DD-r2SCANH run on ordered In0.5Ga0.5P0.25As0.75 (Pm, no. 6), neutral indium monovacancy (V(In)) (next to 3 As and 1 P), 32-atom cell (remark: doubtful) finished: net μ_spin per cell = 0.249 μB, largest local spin magnetic moment μ_spin = 0.013 μB
DFT-PBEsol run on ordered CdS0.5Se0.5 (Pmmn, no. 59), neutral selenium on the sulfur site (Se(S)), 32-atom cell, from the pure elements finished: E_f = 0.19 eV
N12 run on SrMgPd2 (R-3m), (11-20) surface, 6.8 Å film finished: work function Φ = 3.21 eV
DFT-r2SCAN run on LaPt2Zn4(100) surface (P4_2/mnm, no. 136), 11.3 Å film finished: mean NN distance = 2.618 Å, distance between the top and bottom atomic planes of the slab = 10.78 Å, shortest nearest-neighbor distance = 2.451 Å
DFT-PBEsol run on ThSi2-type YSi2, substitutional zirconium impurity at the yttrium site (Zr(Y)), 1 in 10 finished: substitution energy E_sub = 0.84 eV
optB86b-vdW run on SrLa3Au4 (P4/mmm, no. 123), neutral strontium on the lanthanum site (Sr(La)) (site 3 of 3), 32-atom cell finished: D(E) averaged from about 0.4 eV below to about 0.4 eV above E_F = 0.789 states/eV per atom
MS0 run on Cd6SSe5 (Cmmm, no. 65) finished: D(E) averaged from about 0.4 eV below to about 0.4 eV above E_F = 0.278 states/eV per atom
WC run on Y4AgZn (P4/mmm), (110) surface, 10.0 Å film finished: D(E) averaged from about 0.2 eV below to about 0.2 eV above E_F = 1.365 states/eV per atom